formula & symmetry & functional & heat of formation [eV per atom] \\
\hline
rhombohedral In$_{4}$GaAs$_{4}$Sb & #160 & HSE06 hybrid DFT & -0.3 \\